1. TiZrSe2S2 (P2/m): SOGGA11 (remark: doubtful: it includes the strain energy of another functional's geometry) energy of mixing from ZrTiSe4 and ZrTiS4 in the P2/m structure -11.86 meV/atom